Computed values

compound	symmetry	case	theory	result
cubic CdTe2	Pa-3	temperature: 300	Boltzmann equation in the hybrid HSE06	mean relative phonon linewidth at 300 K (BTE, HSE06) 8.45 %
hexagonal HfZr2O3	P-62m	temperature: 300	Boltzmann equation in the hybrid HSE06	mean relative phonon linewidth at 300 K (BTE, HSE06) 0.49 %; wave-like tunneling fraction of κ_L at 300 K from the Boltzmann transport equation with HSE06 1.15 %
monoclinic Ni2(AsO4)F	Cc	temperature: 300	Boltzmann equation in the hybrid HSE06	mean relative phonon linewidth at 300 K (BTE, HSE06) 2.04 %; wave-like tunneling fraction of κ_L at 300 K from the Boltzmann transport equation with HSE06 12.48 %
rhombohedral Ba2SrTeO6	R-3	temperature: 300	Boltzmann equation in the hybrid HSE06	mean relative phonon linewidth at 300 K (BTE, HSE06) 8.75 %
anti-bixbyite Mg3N2	-	temperature: 300	Boltzmann equation in the hybrid HSE06	mean relative phonon linewidth at 300 K (BTE, HSE06) 1.09 %
rhombohedral CrRhF6	R-3	temperature: 300	Boltzmann equation in the hybrid HSE06	mean relative phonon linewidth at 300 K (BTE, HSE06) 1.43 %; wave-like tunneling fraction of κ_L at 300 K from the Boltzmann transport equation with HSE06 1.73 %
Ni(NO3)2	P21/c	temperature: 300	Boltzmann equation in the hybrid HSE06	mean relative phonon linewidth at 300 K (BTE, HSE06) 4.09 %; wave-like tunneling fraction of κ_L at 300 K from the Boltzmann transport equation with HSE06 15.81 %
monoclinic V2BrClF4	P2/m	temperature: 300	Boltzmann equation in the hybrid HSE06+D3	mean relative phonon linewidth at 300 K (BTE, HSE06) 2.31 %; wave-like tunneling fraction of κ_L at 300 K from the Boltzmann transport equation with HSE06 5.56 %
LiVS2	P63/mmc	temperature: 300	Boltzmann equation in the hybrid HSE06	mean relative phonon linewidth at 300 K (BTE, HSE06) 1.99 %; wave-like tunneling fraction of κ_L at 300 K from the Boltzmann transport equation with HSE06 2.31 %
KMn2FeO6	C2/m	temperature: 300	Boltzmann equation in the hybrid HSE06	mean relative phonon linewidth at 300 K (BTE, HSE06) 1.42 %; wave-like tunneling fraction of κ_L at 300 K from the Boltzmann transport equation with HSE06 2.51 %
orthorhombic CuPtO2	Pmna	temperature: 300	Boltzmann equation in the hybrid HSE06	mean relative phonon linewidth at 300 K (BTE, HSE06) 0.52 %; wave-like tunneling fraction of κ_L at 300 K from the Boltzmann transport equation with HSE06 0.20 %
tetragonal scheelite BiVO4	-	temperature: 300	Boltzmann equation in the hybrid HSE06	mean relative phonon linewidth at 300 K (BTE, HSE06) 22.90 %
Suzuki-type Na6MgBr8	-	temperature: 300	Boltzmann equation in the hybrid HSE06	mean relative phonon linewidth at 300 K (BTE, HSE06) 9.81 %